Computed values

Calculations on the recoil ejection of SiH3 from the surface of Si(110), with one H on each top Si atom, then modified (added H: 4.8 per nm²) (whole SiH₃ group kicked along the outward surface normal, 1 Si–Si bond to the surface, group's Si atom 0.97 Å below the topmost atom, 1.25 nm² cell, 0 K) with r²SCAN (remark: Bader's method divides the host's own bonds unreliably) yield a Bader effective charge of the struck silicon atom before momentum transfer of 1.96 e and an average QTAIM charge of the Si atoms directly bonded to it before the impulse of -0.02 e.